Computed values

Calculations on the band of the N-H stretch of hydrogen-bonded NH2 bonded to Hf and Si (one mode per cell) at the reacting site after the step N-H* + HfCl4 → N-HfCl3* + HCl on β-Si3N4(10-10) surface terminated with 4.5 NH2 and 4.5 NH per nm² (cell area 1.3 nm²) with PBEsol (remark: not checked against measurements; the product may have lower forms) yield an infrared intensity (per cell, field normal to the surface) of 0.3 km/mol.
With PBEsol, we obtain for the band of the bend of OH bonded to C and Hf (the lower in wavenumber of 2 such; one mode per cell) at the reacting site after the step O-HfCl3* + glycol → O-HfCl2(OCH2CH2OH)* + HCl (earlier: HfCl4 binds at O-H and loses Cl as HCl) on α-cristobalite SiO2(101) with 4.9 single silanols per nm² (1.6 nm² cell) (remark: not checked against measurements; another conformer than in r2SCAN+rVV10; the product may have lower forms; less sure, as it couples to atoms that were held) an infrared intensity (per cell, field normal to the surface) of 7.3 km/mol.
With rev-vdW-DF2, we obtain for the band of the Si-H stretch of SiH bonded to two Cl and Ge (one mode per cell) at the reacting site after the step SiH2Cl2(g) → SiHCl2* + H* (at the two atoms of one dimer (bare Ge and bare Ge)) on clean (2 × 1) Si(001) surface (cell area 2.4 nm²) (remark: not checked against measurements; the product may have lower forms) an infrared intensity (per cell, field normal to the surface) of 0.1 km/mol.
With PBEsol, we obtain for the band of the Ti-N stretch of N bonded to Hf and five Ti (mixed with the motion of the slab's own bonds; one mode per cell) at the reacting site after the step HfCl4 → HfCl3* + Cl* on pristine TiN(100) (cell area 1.2 nm²) (remark: not checked against measurements; the product may have lower forms) an infrared intensity (per cell, field normal to the surface) of 0.1 km/mol.
Calculations on the band of the Hf-F stretch of F bonded to two Hf (mixed with the antisymmetric Hf-F stretch of F bonded to three Hf; the higher in wavenumber of 2 such; 9 modes per cell) on fluorinated monoclinic HfO2(-111), with 18.3 F per nm² (cell area 1.3 nm²) with PBEsol (remark: not checked against measurements) yield an infrared intensity (per cell, field normal to the surface) of 53 km/mol.
Calculations on the band of the symmetric C-H stretch of CH3 bonded to N (6 modes per cell) at the reacting site after the step O-H* + Hf(NMe2)4 → O-Hf(NMe2)3* + HNMe2 on OH-functionalized 4H-SiC(0001) with one group per top-layer Si atom (cell area 1.0 nm²) with r2SCAN+rVV10 (remark: not checked against measurements; an idealized termination; the product may have lower forms) yield an infrared intensity (per cell, field normal to the surface) of 87 km/mol.
With PBEsol, we obtain for the band of the rock of CH3 bonded to Al (mixed with the Al-C stretch of CH3 bonded to Al; the 3rd highest in wavenumber of 4 such; one mode per cell) at the reacting site before the step AlMe2* → AlMe* + Me* (earlier: AlMe3 monomer dissociates at its bond to Me) on bare amorphous InGaZnO4 (cell area 1.2 nm²) (remark: not checked against measurements; one small patch, and a learned potential made the glass; rough, from few k-points) an infrared intensity (per cell, summed over both in-plane directions) of 12 km/mol.
With rev-vdW-DF2, we obtain for the band of the symmetric Mo-C stretch of C bonded to three Mo, O and W (mixed with the symmetric Mo-O stretch of O bonded to C and three Mo; the lower in wavenumber of 2 such; one mode per cell) at the reacting site after the step W(CO)6 → W(CO)5* + CO* on uncovered (110) face of molybdenum (cell area 1.1 nm²) (remark: not checked against measurements; the product may have lower forms) an infrared intensity (per cell, field normal to the surface) of 0.0 km/mol.
Calculations on the band of the Hf-N stretch of N bonded to two C and Hf (one mode per cell) at the reacting site after the step Hf(NEtMe)4 → Hf(NEtMe)3* + NEtMe* on Ge(100)-p(2×2) (clean, buckled dimers) (cell area 1.3 nm²) with rev-vdW-DF2 (remark: not checked against measurements; the product may have lower forms) yield an infrared intensity (per cell, field normal to the surface) of 4.4 km/mol.
Calculations on the band of the Ti-Cl stretch of Cl bonded to Ti (mixed with the symmetric Ru-Ti stretch of Ti bonded to Cl and three Ru; one mode per cell) at the reacting site after the step TiCl2* → TiCl* + Cl* (earlier: TiCl4 dissociates at its bond to Cl, then the fragment gives Cl to the face) on bare Ru(0001) (1.0 nm² cell) with r2SCAN+rVV10 (remark: not checked against measurements; the product may have lower forms) yield an infrared intensity (per cell, field normal to the surface) of 64 km/mol.
With PBEsol, we obtain for the band of the twist of CH2 bonded to C and Ir (mixed with the bend of CH bonded to two C and Pt; one mode per cell) at the reacting site after the step Pt(MeCp)Me3 → C9H15Pt* + H* (Pt(MeCp)Me3 dissociates at a C-H bond of the ring's methyl) on p(2×2)-O on Ir(111) at a quarter monolayer in fcc hollows (cell area 1.0 nm²) (remark: not checked against measurements; the product may have lower forms) an infrared intensity (per cell, field normal to the surface) of 1.0 km/mol.
With PBEsol, we obtain for the band of the bend of OH bonded to three Zn (the higher in wavenumber of 2 such; 4 modes per cell) at the reacting site before the step O-H* + HfCl4 → O-HfCl3* + HCl on OH-terminated wurtzite ZnO(0001) (5.6 bridging OH nm⁻²) (cell area 1.1 nm²) (remark: not checked against measurements; the slab has an unscreened polarization field; rough, from few k-points) an infrared intensity (per cell, summed over both in-plane directions) of 180 km/mol.
Calculations on the band of the antisymmetric deformation of CH3 bonded to C (5 modes per cell) at the reacting site after the step Ru(dmbd)(CO)3 → Ru(dmbd)(CO)2* + CO* (dmbd = 2,3-dimethylbutadiene) on uncovered (111) face of aluminum (cell area 1.1 nm²) with r2SCAN+rVV10 (remark: not checked against measurements; the product may have lower forms) yield an infrared intensity (per cell, field normal to the surface) of 12 km/mol.
Calculations on the band of the bend of OH bonded to two Al (mixed with the symmetric N-C stretch of CH3 bonded to N; rock of CH3 bonded to N; the higher in wavenumber of 2 such; one mode per cell) at the reacting site after the step O-H* + SiMe2(NMe2)2 → O-SiMe2(NMe2)* + HNMe2 on (0001)-oriented α-Al2O3 with a hydroxylated surface (15.3 bridging OH sites/nm²) (cell area 1.4 nm²) with rev-vdW-DF2 (remark: not checked against measurements; the product may have lower forms) yield an infrared intensity (per cell, field normal to the surface) of 0.4 km/mol.
Calculations on the band of the bend of SiH bonded to three Ge (2 modes per cell) at the reacting site before the step Si-H* + Hf(NEtMe)4 → Si-Hf(NEtMe)3* + HNEtMe on hydrogen-covered (100) face of Si0.5Ge0.5 (2×1 phase, one H bound to each dimer atom) (cell area 1.2 nm²) with PBEsol (remark: not checked against measurements; one random arrangement of the alloy; rough, from few k-points) yield an infrared intensity (per cell, summed over both in-plane directions) of 880 km/mol.